We ran r²SCAN+rVV10 on the reaction La-O + H2O → La-OH + H-O of one molecule with one La-O bond in La2O3 glass (at a 2.35 Å La–O bond taken as representative, attacked La coordinated to 6 O, leaving O to 4 La at angles of 92°, 100° and 159° to the bond, before the molecule approaches) (remark: a learned potential made the glass) and found that its partial charge of the attacked lanthanum from Bader analysis is 2.06 e and its Bader charge of the leaving oxygen is -1.38 e.
When the reaction La-O + H2 → La-H + H-O of one molecule with one La-O bond in La2Si2O7 glass (site: 2.53 Å La–O bond (typical), attacked La CN 8 (O), leaving O with 4 La neighbours at 93°, 103° and 111° to the bond, end point of the reaction) is calculated with r²SCAN+rVV10 (remark: a learned potential made the glass; other bonds change too), the partial charge of the attacked lanthanum from Bader analysis is 2.18 e, the Bader charge of the leaving oxygen is -1.38 e, the net Bader charge on the reacting molecule's attacking H is -0.59 e and the Bader charge on the transferred H atom is 0.64 e.